We ran r²SCAN on Sc3Pd4Cu [R-3m] and found that its ε2 at 3 eV excluding the intraband (Drude) term is 8.5 and its ε2 at 5 eV excluding the intraband (Drude) term is 11. When CaCuZnGe2 [I-4m2] is calculated with r²SCAN, the ε2 at 0.5 eV excluding the intraband (Drude) term is 8.1, the ε2 at 0.75 eV excluding the intraband (Drude) term is 8.9, the ε2 at 1 eV excluding the intraband (Drude) term is 9.7, the ε2 at 1.25 eV excluding the intraband (Drude) term is 10, the ε2 at 1.5 eV excluding the intraband (Drude) term is 21 and the ε2 at 2 eV excluding the intraband (Drude) term is 16. We ran r²SCAN on TlBa3IrO6 [R-3c] and found that its valence-band separation Ev1 − Ev2 is 0.00 eV. We ran r2SCAN+rVV10 on C8H14K2O12 [P21/c] and found that its electron effective mass along c is 9.6 m_0 and its electron effective mass me* along the b direction is 46 m_0. When Sr2BiFeO5 [Cmc21] is calculated with r2SCAN+U, the electron density-of-states effective mass is 11 m_0, the effective density of states in the conduction band at 300 K is 9.4e+20 cm⁻³, the energy of the next same-spin conduction band above the lowest conduction band is 0.00 eV, the hole effective mass mh* is 5.3 m_0, the mh* (DOS) is 12 m_0 and the hole effective density of states (Nv) at 300 K is 1e+21 cm⁻³. We ran r2SCAN+rVV10 on C8H7KO2Se [P21/c] and found that its NN H–C separation is 1.08 Å, its NN C–O separation is 1.24 Å, its first-neighbor distance r(C–C) is 1.39 Å, its NN C–Se separation is 1.88 Å and its NN K–O separation is 2.71 Å. We ran r2SCAN+rVV10 on C11H14BrNO2 [P-1] and found that its 2p-projected electron count per N site in the occupied bands is 3.8, its mean energy of the filled nitrogen 2p states measured from the valence band edge is -4.95 eV, its 4p-projected electron count per Br site in the occupied bands is 5.0 and its mean energy of the filled bromine 4p states measured from the valence band edge is -2.03 eV. When MnSnO4 [I-4m2] is calculated with HSE06, the largest sphere-integrated Mn moment magnitude is 2.69 Bohr magnetons. We ran r²SCAN on Sc6RuP2 [P-62m] and found that its Weiss temperature θW is 221 K. When Ba2SrGaO [P4/mmm] is calculated with r2SCAN+rVV10, the 2p-projected electron count per O site in the occupied bands is 5.3 and the centroid of the occupied O 2p PDOS (EF = 0) is -3.96 eV. We ran r²SCAN on V5Mn6Ga [Immm] and found that its NN V–Mn separation is 2.56 Å and its NN Mn–Ga separation is 2.62 Å. When RbNaHfF6 [P-31c] is calculated with r²SCAN, the enthalpy of formation is -3.65 eV per atom.